Q: What does DFT-HSE06 give for defect complex of an oxygen vacancy and an added nitrogen atom near the a-SiO₂/a-InGaZnO₄ heterointerface (model 2) (1.3 Å deep in a-InGaZnO₄, measured from interface 2) (remark: one site in one model)?
A: The net spin moment, q = +1 is 0.00 Bohr magnetons, the shortest bond length of the N atom, to O, charge state +1 is 1.502 angstrom and the Q(N) from IAO analysis, charge state +1 is -0.69 e.

Task: estimate the rev-vdW-DF2 result for an ordered monolayer of the phosphonic acid C10H6F17O3P (R-PO(OH)2 → RPO3H* + H*, R = 1H,1H,2H,2H-perfluorodecyl, H* on a surface anion) on (001) face of bare monoclinic HfO₂ (molecular coverage 2.53 nm⁻², 2 per periodic cell) (remark: this kind of calculation missed its lab check; such changes were mostly too negative; protons moved, so the layer isn't quite the equation's product; includes a rearrangement of the surface).
Answer: ΔWF upon coating (vacuum-level offset, band bending not included) -0.65 eV

Q: What does ωB97M-V/SMD//B3LYP-D4 give for the first intermediate in the aqueous cleavage of the Si-O bond of SiF3-OSiH3 (a cluster model of SiO2) by HF2⁻ with NH4⁺ (3 further explicit waters, etchant at 1 mol/L, its parts already together, associative path; at this point: adduct)?
A: The Wiberg bond index of the Si–O bond to the leaving group is 0.70, the IAO net charge q(Si) of the central atom is 2.04 e and the IAO charge on the leaving O is -1.03 e.

Task: estimate the r2SCAN + T-matrix and Boltzmann transport result for interstitial Ta in wurtzite AlN [P63mc] (charge +5, no free-carrier scattering, 1e20 defects/cm³, averaged over directions) (remark: this method missed its lab check on dopants that give free carriers; the defect's scattering is probably a little low).
Answer: lattice thermal conductivity at 300 K with a boundary scattering length of 20 nm 19.8 W/(m·K), lattice thermal conductivity at 300 K with a boundary scattering length of 100 nm 32.6 W/(m·K) and lattice thermal conductivity at 300 K with a boundary scattering length of 1000 nm 45.4 W/(m·K)

Q: What does r2SCAN+rVV10 give for Ag_2 cluster on the clean MgO(100) surface (prior to any reaction with the substrate) (remark: this method missed its lab check)?
A: The energy of the heaped or upright form less the flat-lying form is -0.11 eV.

Q: What does CCSD(T) with measured sublimation enthalpies give for the reaction MoH2Cp2(g) + 4/3 (CH3)2NNH2(g) → Mo(s) + 2 cyclo[CH2CH2CH2CHCH](g) + 4/3 CH3NCH2(g) + 2/3 N2(g)?
A: The enthalpy of reaction at 298 K is -2.19 eV.

Q: What does DFT-r2SCAN give for hexagonal wurtzite Zn₀.₆₇Mg₀.₃₃O having Na on 4.17% of its cation sites and compensating vacancies on 2.08% of its O sites (no applied stress, one SQS realization with cell contents Zn₃₀Mg₁₆Na₂O₄₇, uniformly poled (one domain)) (remark: not checked against measurements)?
A: The e33 is 1.47 C/m2, the e31 is -0.58 C/m2, the e15 is -0.44 C/m2 and the substrate-clamped piezoelectric coefficient (e31,f) is -1.41 C/m2.

Q: What does DFT-r2SCAN give for an O atom (bonded to 2 In, 1 Ga and 1 Zn; 3.66 Å from the defect) at an O vacancy (charge +2; the missing O was bonded to 2 In and 1 Ga; nearest metals In at 2.4 Å, Ga at 2.5 Å, In at 2.6 Å, Ga at 3.2 Å and In at 3.4 Å) in amorphous InGaZnO4 of low density (5.24 g/cm³) (remark: such values missed their lab check; a learned potential made the glass)?
A: The nuclear quadrupole coupling constant C_Q of ¹⁷O is -4.24 MHz and the asymmetry parameter of the nuclear quadrupole interaction is 0.50.

Q: What does detailed balance with unit sticking on r2SCAN+rVV10//rev-vdW-DF2 give for SiH(CH₃)₃ on Co(0001) (remark: the same calculation in rev-vdW-DF2 missed its lab check on binding energies; some starts fell apart, so it may be short-lived)?
A: The log10(k_des/s⁻¹) at 200 °C is 10.5, the log10(k_des/s⁻¹) at 300 °C is 11.2 and the log10(k_des/s⁻¹) at 400 °C is 11.7.

Task: estimate the DFT-r2SCAN result for ZrO2 [P42/nmc] (tetragonal structure, in shear on (010) along [100], other stresses relaxed) (remark: not checked against measurements; approximate; only a few wavevectors were tested).
Answer: ideal strength (true stress, limited by elastic instability) 12.3 GPa and engineering shear strain at the onset of instability 7.5 %

Task: estimate the BEEF-vdW on rescaled rev-vdW-DF2 geometries result for substitutional Ag at a site 2.2 Å below the W(110) surface (remark: the same calculation in rev-vdW-DF2 missed its lab check on pure metals).
Answer: substitution energy E_sub (Ag on the W site, elemental solid reference states) 2.59 eV and seg. energy (ref. like site at depth 4.4 Å, negative favors this site) -0.01 eV

Q: What does transition-state theory with Eckart tunneling on PW6B95-D3(BJ)//ωB97X-D3(BJ) give for the gas-phase protolysis MoO2F2 + CH3OH → MoO2(CH3O)F + HF (remark: the same calculation in ωB97M-V missed its lab check on rates)?
A: The log10 k at 100 °C (high-pressure limit, k in cm³ molecule⁻¹ s⁻¹) is -16.2, the log10 k at 200 °C (high-pressure limit, k in cm³ molecule⁻¹ s⁻¹) is -15.8, the log10 k at 300 °C (high-pressure limit, k in cm³ molecule⁻¹ s⁻¹) is -15.5 and the log10 k at 400 °C (high-pressure limit, k in cm³ molecule⁻¹ s⁻¹) is -15.3.